[optB86b-vdW] BiTi2NCl2 (P-3m1): magnetic moment per atom = 0.00 Bohr magnetons per atom
[DFT-r2SCAN] Cs1 H1 I2 (I4/mcm): r2SCAN-calculated ε_inf = 3.20